compound & symmetry & system & functional & remark & result \\
\hline
tetragonal YSbOS$_{2}$ & No. 129 & cell parameters taken from BiSbOS$_{2}$ & HSE06+D3(BJ) & without LO-TO splitting & ω$_{max}$(Γ) 552 cm-1 \\
Ba2CaS3 & Immm & - & PBEsol & without LO-TO splitting & ω$_{max}$(Γ) 228 cm-1 \\
hexagonal MgNaAt$_{3}$ & No. 194 & at 3 gigapascals & HSE06 & - & theoretical min. direct gap 2.099 eV \\
Pb2AlNbO6 & I4/m & - & r2SCAN & - & volume 12.1 A^3/atom \\
tetragonal Ni$_{2}$PtZnN & No. 123 & - & LDA & - & D(E) averaged from about 0.4 eV below to about 0.4 eV above E$_{F}$ 0.676 states/eV per atom \\
HfFe2Sn & Fm-3m & - & PET-OMat-S (machine-learned potential) & - & volume 14.8 A^3/atom \\
rhombohedral ZnSiS$_{3}$ & No. 148 & - & rVV10 & without LO-TO splitting & ω$_{max}$(Γ) 450 cm-1 \\
tetragonal Sn$_{2}$Ni$_{2}$BaO$_{7}$ & No. 139 & - & PBEsol & not the ground state & transverse sound velocity v$_{t}$ of the polycrystalline aggregate 3.340 km/s; Θ$_{D}$ (elastic) 483.3 K \\